IrWO₅ (space group Amm2), Nb at the W position (Nb_W), on 1 of 4 sublattice sites by GGA-PBE -> cell length a 3.789 Å, unit-cell edge length b 3.949 Å, c 12.53 Å, average of the 6 shortest interatomic distances from the doping site 1.996 Å, relative variation of the volume per atom 0.667 %
In₅GaN₃As₃ (space group P31m), Ge at the In position (Ge_In) (3-fold site), 6.67% Ge-doped by LDA -> cell length a 6.499 Å, c 6.483 Å, average of the 3 shortest interatomic distances from the doping site 2.467 Å, relative variation of the volume per atom -0.267 %
SrSnMoO₆ (space group P312) by GGA-PBEsol -> cell length a 5.335 Å, c 5.236 Å
HgAlInS₂Se₂ (space group C2), Ag at the Hg position (Ag_Hg), on 1 of 5 sublattice sites by GGA-PBE -> cell length a 8.065 Å, unit-cell edge length b 11.19 Å, c 5.717 Å, average of the 4 shortest interatomic distances from the doping site 2.582 Å, relative variation of the volume per atom -0.450 %